DD-PBE0 predicts that substitutional F at the O site in a-InGaZnO with In:Ga:Zn = 1:2:1 (remark: a learned potential made the glass; not checked against measurements; the sites that gave a value needn't be typical) has a standard deviation over sites of the Fermi level, counted upwards from the conduction band minimum, at which the ion takes two electrons and parts into a neutral O vacancy and a distant ion (charge +1) of 0.25 eV. HSE06 (relaxed in HSE06) gives substitutional F at the O site in a-InGaZnO with In:Ga:Zn = 5:1:6 (remark: a learned potential made the glass; not checked against measurements; some of the neutral vacancies are shallow in r2SCAN, and may ionise in a larger cell) a standard deviation over sites of the Fermi level, counted upwards from the conduction band minimum, at which the ion takes two electrons and parts into a neutral O vacancy and a distant ion (charge +1) of 0.27 eV.